DFT results

With HISS, we obtain for a substitutional iridium impurity at the titanium site in rutile TiO₂ (total spin moment of 0 μB in the -1 charge state and 1 μB in the -2 charge state) (remark: depends on the cell's size; the host also self-traps holes; such values missed their lab check) a FWHM at 0 K of the luminescence from hole capture by a centre of charge -2 of 0.62 eV.